Simulation summary

We ran HSE06+D3 on SnF2 [Fdd2, orthorhombic] and found that its ΔEf is -2.24 eV per atom. In experiments on SnF2 (monoclinic, C2/c), the formation enthalpy is -649 kJ/mol.